1. La6CoAu2N (lanthanum cobalt gold nitride) in P2_1/c, monoclinic: DFT (r2SCAN) formation energy -0.6 eV per atom
2. Cs2GaNpBr6 (cesium gallium neptunium bromide) in C2/m, monoclinic: r²SCAN+rVV10 effective density of valence states at 300 K 3.6e+19 per cm³, distance to the next valence band of its spin 0.18 eV, distance to the valence top of the other spin 1.02 eV
3. V3WIr6 intermetallic in P2_1/m, monoclinic: DFT (r2SCAN) states at the Fermi level 0.62 per eV per atom
4. LiBaPuO3 (lithium barium plutonium oxide) in P2_1/m, monoclinic: DFT (r2SCAN) formation energy -2.8 eV per atom
5. ReTeS in F-43m: r²SCAN shifted to the HSE06 gap refractive index at long wavelengths 3.83, electronic permittivity 14.7, refractive index at 589 nm 4.42, onset of direct absorption at 1 per μm 1.18 eV, calculated onset above band gap 0.61 eV, onset of direct absorption at 10 per μm 1.65 eV
6. KY2AgS4 (potassium yttrium silver sulfide) in Cmcm, orthorhombic: DFT (r2SCAN) nearest neighbours (Ag–S) 2.48 Å, nearest neighbours (Y–S) 2.74 Å, nearest neighbours (K–S) 3.07 Å
7. Ca4AsBr5 in C2/m, monoclinic: r²SCAN+SOC valence spin splitting 0.00 meV, valence spin splitting coefficient α 0.00 eV Å, conduction spin splitting 0.00 meV, conduction spin splitting coefficient α 0.00 eV Å
8. BaBi2S4 in Cc: r²SCAN+rVV10 elastic constant (C11) 60.2 GPa, elastic constant (C12) 13.6 GPa, elastic constant (C13) 10.2 GPa, elastic constant (C22) 47.4 GPa, elastic constant (C23) 29.6 GPa, elastic constant (C33) 42.6 GPa
9. CuSeO4·5H2O in P-1: r²SCAN+rVV10 hole mass (at 14° from [10−1]) 44 m_e
10. TaNb14Ir intermetallic in Cmmm, orthorhombic: DFT (r2SCAN) volume 18 Å³ per atom
11. LaScMn2Si2C in Cm, monoclinic: DFT (r2SCAN) nearest neighbours (Mn–C) 1.90 Å, nearest neighbours (Mn–Si) 2.41 Å, nearest neighbours (Sc–C) 2.45 Å, nearest neighbours (Si–Si) 2.46 Å, nearest neighbours (La–C) 2.72 Å
12. C10H10F3NO7 in P-1, triclinic: hybrid DFT (HSE06) calculated band gap 6.3 eV